Computed values

ThMg(310) slab in Pm-3m by r²SCAN → E_vac − EF 3.30 eV
LaGeH(112) slab in Pnma by r²SCAN → E_vac − EF 3.21 eV
Ba3Zn2Sb4(11-2) slab in C2/m by r2SCAN+rVV10 → E_vac − EF 3.73 eV
Pd5Al6(01-14) slab in P-3m1 by r²SCAN → E_vac − EF 4.64 eV
TaNi5Cu2 in I4/mmm, (112) surface, no spin by r²SCAN → E_vac − EF 4.65 eV
A15 Nb3Bi(221) slab by r²SCAN → E_vac − EF 3.78 eV
Heusler Au2MnAl(211) slab by r²SCAN → E_vac − EF 4.41 eV
ScGeTe4 in Cmc21, (010) surface by r2SCAN+rVV10 → E_vac − EF 5.10 eV
dhcp Pr(10-11) slab by r²SCAN → E_vac − EF 2.99 eV [expt.: Pr (hexagonal, P63/mmc): work function 2.7 eV (photoelectric)]
Ta7W5(106) slab in P4/mmm by r²SCAN → E_vac − EF 4.87 eV
Sr3ZnIn(10-3) slab in P2_1/m by r²SCAN → E_vac − EF 2.84 eV
Ti4MoN4 in I4/m, (310) surface by r²SCAN → E_vac − EF 3.03 eV
Hf2Ni in I4/mcm, (112) surface, no spin by r²SCAN → E_vac − EF 3.78 eV
CaIrSn2(112) slab in Cmcm by r²SCAN → E_vac − EF 3.93 eV
Cs2HgSbBr6(110) slab in Fm-3m by r2SCAN+rVV10 → E_vac − EF 5.17 eV
Na2Pt3Al9(310) slab in Cmcm by r²SCAN → E_vac − EF 3.60 eV
Er3Cu4Ge4 in Immm, (011) surface by r²SCAN → E_vac − EF 3.87 eV
Sc3PtCu2 in P-3m1, (01-13) surface by r²SCAN → E_vac − EF 3.45 eV
Sc3Ge7(130) slab in Cmmm by r²SCAN → E_vac − EF 4.44 eV
Zr8C3O2(10-1) slab in C2/m by r²SCAN → E_vac − EF 3.71 eV
Ti5GaSb3 in P63/mcm, (11-20) surface by r²SCAN → E_vac − EF 3.96 eV
FeCo3Al2 in P-3m1, (11-20) surface by r²SCAN → E_vac − EF 4.84 eV
Nb6MoRu(01-12) slab in R-3m by r2SCAN+rVV10 → E_vac − EF 3.69 eV
ErNiAl4(100) slab in Cmcm, spin-restricted by r²SCAN → E_vac − EF 4.26 eV